First-principles data

| Formula | Symmetry | Theory | net magnetization [μB per atom] |
|---|---|---|---|
| Lu3AsSeS | Imm2 | r2SCAN+rVV10 | 0.00 |